Calculated properties

## Cs4HF3 (space group Pm-3m)
r2SCAN+rVV10 results
mean Bader atomic volume of cesium: 36.5 Å³
mean Bader atomic volume of hydrogen: 15.9 Å³
mean Bader atomic volume of fluorine: 18.0 Å³

## CuAlGeS4 (space group I-4)
DFT-r2SCAN results
mean Bader atomic volume of copper: 13.9 Å³
mean Bader atomic volume of aluminum: 5.3 Å³
mean Bader atomic volume of germanium: 13.0 Å³
mean Bader atomic volume of sulfur: 27.1 Å³

## BaRhAl₄Si₂ (space group P4/mmm, #123)
DFT-r2SCAN results
mean Bader atomic volume of barium: 23.8 Å³
mean Bader atomic volume of rhodium: 37.0 Å³
mean Bader atomic volume of aluminum: 8.8 Å³
mean Bader atomic volume of silicon: 28.2 Å³

## beta-Rb₂CO₃
DFT-r2SCAN results
mean Bader atomic volume of rubidium: 26.3 Å³
mean Bader atomic volume of carbon: 3.6 Å³
mean Bader atomic volume of oxygen: 17.7 Å³

## C₉H₇BrO₂ (space group P1, #1)
r2SCAN+rVV10 results
mean Bader atomic volume of carbon: 8.7 Å³
mean Bader atomic volume of hydrogen: 5.8 Å³
mean Bader atomic volume of oxygen: 17.8 Å³
mean Bader atomic volume of bromine: 32.8 Å³

## Ca₂Au₇In (space group P4̄m2, #115)
DFT-r2SCAN results
mean Bader atomic volume of calcium: 14.1 Å³
mean Bader atomic volume of gold: 24.3 Å³
mean Bader atomic volume of indium: 18.2 Å³

## PbS (space group Cmcm, #63)
r2SCAN+rVV10 results
mean Bader atomic volume of lead: 24.3 Å³
mean Bader atomic volume of sulfur: 27.3 Å³

## TlSr₅I₅ (space group C2/m, #12)
r2SCAN+rVV10 results
mean Bader atomic volume of thallium: 67.1 Å³
mean Bader atomic volume of strontium: 22.5 Å³
mean Bader atomic volume of iodine: 56.2 Å³